DFT results

Task: estimate the hybrid DFT (HSE06) result for Hf₇Li₈N₁₂ (space group No. 12).
Answer: calculated band-gap energy 2.2 eV

In experiments on BeSiZr (P63/mmc), the density is 4.95 g/cm³ (filled NiAs type, X-ray diffraction).
Task: estimate the DFT (r2SCAN) result for BeSiZr (space group No. 194).
Answer: crystal density 4.89 g cm⁻³, atomization energy per atom 5.50 eV per atom and electronic DOS g(EF) 0.136 per eV per atom

Task: estimate the HSEsol result for Ag₁₆Al₇B₈BiSe₃₂ (space group No. 81).
Answer: calculated band gap with SOC 1.56 eV, crystal density 5.70 g cm⁻³ and E_compound − E_competing phases 34 meV atom⁻¹

Q: What does r2SCAN+rVV10 give for Cd₃K₂Te₄ (space group No. 6)?
A: The net spin moment is 0.0 μB/atom.

Task: estimate the r2SCAN+rVV10 result for the (201̄) SnTe₃ surface (space group No. 12).
Answer: surface energy 0.3 J/m2

Q: What does r2SCANh give for Cd16Be3PdS20 (space group I-4)?
A: The ΔEf is -0.8 eV per atom.

Q: What does DFT (r2SCAN) give for RuTaTe₄ (space group No. 31)?
A: The net spin moment is 0.0 μB/atom.

Q: What does DFT (r2SCAN) give for the (101̄10) C₄NZr₅ surface (space group No. 166) (remark: on (1 0 −1 10), N next to Zr, H to C)?
A: The E_ads(dissociated NH₃, adjacent fragments, r2SCAN) is -0.74 eV.

Q: What does DFT (r2SCAN) give for Co₂Fe₈Si (space group No. 12)?
A: The largest atomic magnetic moment is 2.83 μB, the volume magnetization μ0M is 2.25 T, the magnitude of the spin polarisation P at the Fermi energy is 31 % and the magnetic energy difference ΔE = E_other − EFM (lowest-energy other order) is 57 meV per magnetic atom.

Task: estimate the hybrid DFT (HSE06) result for Au₂S₃Si (space group No. 64).
Answer: calculated smallest valence-to-conduction band separation at the same k-point 3.03 eV

Q: What does DFT (r2SCAN) give for a neutral nickel-site vacancy (V_{Ni}) in Ni₂PtTa (space group No. 139)?
A: The change in total supercell magnetisation on introducing a vacancy is 0.00 μB.

Q: What does DFT (r2SCAN) give for AlB₂Ru₂ (space group No. 65)?
A: The average volume per atom is 11 Å³/atom.

Q: What does DFT (r2SCAN) give for RuSeTe (space group No. 198) (temperature: 300, carriers: electrons, doping: 19)?
A: The AMSET electron mobility along the second-best axis at 300 K is 458 cm²/(V s), the fraction of electron scattering due to polar phonons in the pure crystal at 300 K is 100 %, the electron POP scattering rate at 300 K (undoped crystal) is 11.3 per ps, the μn from AMSET at 300 K and 10¹⁹ electrons/cm³ is 368 cm²/(V s), the electron conductivity σn at 300 K (10¹⁹ electrons/cm³, AMSET) is 589 S/cm and the n-type PF_max at 300 K (AMSET, best axis) is 21.3 μW/(cm K²).

In experiments on BiNaO3 (R-3), the density is 6.5 g/cm³ (given as relative density).
Task: estimate the r2SCAN+rVV10 result for BiNaO₃ (space group No. 2).
Answer: crystal density 6.44 g cm⁻³, E_compound − E_competing phases 28 meV atom⁻¹ and atomization energy per atom 3.74 eV per atom

Task: estimate the DFT (r2SCAN) result for the (0001) Li₅N₁₈Si₄W₇ surface (space group No. 156).
Answer: surface energy 0.0 J/m2

Task: estimate the r2SCAN+rVV10 result for CuP₂ (space group No. 14).
Answer: bulk modulus B 103 GPa

Task: estimate the DFT (r2SCAN) result for BaPt₄Tb (space group No. 216).
Answer: crystal density 15.00 g cm⁻³, E_compound − E_competing phases 124 meV atom⁻¹ and electronic DOS g(EF) 0.72 per eV per atom

Task: estimate the r2SCAN+D4 result for HfS₂ (space group No. 186).
Answer: net spin moment 0.0 μB/atom

Task: estimate the hybrid DFT (HSE06) result for Rb2SiO3 (space group Cmce).
Answer: calculated band-gap energy 5.0 eV

Task: estimate the r2SCAN+U result for Na₂Ni₇O₁₄ (space group No. 148).
Answer: average volume per atom 12 Å³/atom

Q: What does DFT (r2SCAN) give for Ti5Ta3Al2B8C2 (space group P63/mmc)?
A: The crystal density is 7.33 g cm⁻³, the E_compound − E_competing phases is 37 meV atom⁻¹, the atomization energy per atom is 6.87 eV per atom and the electronic DOS g(EF) is 0.20 per eV per atom.

When BP (adamantine, F-43m) is measured, the band gap is 2.0 eV (300 K).
Q: What does GW (G0W0 from r2SCAN) give for wurtzite BP (start: r²SCAN)?
A: The calculated band-gap energy is 1.9 eV.

Task: estimate the r2SCAN+rVV10 result for 2H-MoTe₂ (space group No. 194) (element: Te).
Answer: formation energy of a surface Te vacancy 1.88 eV

Q: What does DFT (r2SCAN) give for Ge₃InTe₄ (space group No. 166)?
A: The average volume per atom is 27 Å³/atom.

Q: What does DFT (r2SCAN) give for the (011) CsCuHfSSe₂ surface (space group No. 63)?
A: The surface energy is 0.4 J/m2.

Q: What does DFT (r2SCAN) give for the (112) Ba₅Ge₃ surface (space group No. 140)?
A: The work function is 1.9 eV.

Task: estimate the DFT (r2SCAN) result for NbOsSb (space group No. 189).
Answer: largest atomic magnetic moment 0.62 μB, volume magnetization μ0M 0.00 T, magnitude of the spin polarisation P at the Fermi energy 0.00 % and magnetic energy difference ΔE = E_other − EFM (lowest-energy other order) -15 meV per magnetic atom

Task: estimate the hybrid DFT (HSE06) result for CuZnAl2Si3BN8 (space group Pc).
Answer: calculated band-gap energy 4.1 eV

Q: What does hybrid DFT (HSE06) give for Ti3Nb2WO14 (space group P21/m)?
A: The calculated band-gap energy is 2.7 eV.

Q: What does DFT-PBEsol give for CsN₃₀Y₃₀ (space group No. 69)?
A: The average volume per atom is 16 Å³/atom.

Task: estimate the DFT (r2SCAN) result for Au₂SrZn₉ (space group No. 141).
Answer: average volume per atom 17 Å³/atom

Task: estimate the r2SCAN+rVV10 result for O₃W (space group No. 62).
Answer: net spin moment 0.0 μB/atom